## ordered Sc0.625Ga0.375N (P2/m), substitutional In on the Ga site (site 2 of 2), on 1 of 6 sublattice sites
r2SCAN+SOC results
substitution energy: 0.74 eV

## MnP-type PdSi (Pnma), Ga substituting for Pd, 1 in 16
TM results
remark: doubtful: it includes the strain energy of another functional's geometry
substitution energy: 2.30 eV